DFT results

Crystal; Symmetry; System; Method; Remark; Formation energy E_f [eV]
KAg3CdC6N6; P312; neutral N vacancy, 34-atom cell, from the pure elements; HSE06; doubtful: it includes the strain energy of another functional's geometry; 5.79